A nearest-neighbor V_N–Zr_Al pair in AlN (charge +1, spin 1/2, about Cs symmetry) was studied in DD-PBE0 on HSE06 geometries, where its sum of Al atomic spin populations equals 0.33 electrons, its sum of N atomic spin populations equals 0.21 electrons and its sum of Zr atomic spin populations equals 0.46 electrons.